DFT results

Formula  Symmetry  Case  Functional  Remark  Result
InBPAs  P3m1  -  r2SCAN meta-GGA  -  cell volume per atom 19 Å^3/atom
Nb2AsP  Pc  -  PET-OMat-S+D3(BJ) (machine-learned potential)  -  modulus of rigidity (Hill average) 102.2 GPa; VRH-averaged elastic modulus E 259.2 GPa; νH 0.268; speed of sound (longitudinal, polycrystalline) 6.617 km s⁻¹; vt (polycrystal) 3.725 km s⁻¹; Debye temperature (elastic) 485.3 K
chalcopyrite ZnSiSb2  -  -  GGA-PBEsol  -  calculated smallest direct gap 0.575 eV
MoN2 (molybdenum dinitride)  P-6m2  biaxially strained by +1.5% in the (0001) plane  TASK  -  calculated band gap Eg 0.9 eV
PbCd3S4  Cm  biaxially strained by +2% in the (100) plane  HSE06 hybrid DFT  -  softest optical mode frequency at q = 0 (negative if unstable) 27.58 cm^-1
ZrTi4VN6  R3  -  HISS  -  DOS near EF (about ±0.4 eV) 0.268 states/eV per atom
CrFe2Ni  P4/mmm  at 2.5 GPa  MACE-MPA-0 (machine-learned potential)  without LO-TO splitting  highest Γ-point phonon frequency 270 cm^-1
Ga4As2BiP  I-4  biaxially strained by +0.8% in the (110) plane  r2SCAN meta-GGA  -  εzz (z normal to the (110) plane) -0.402 %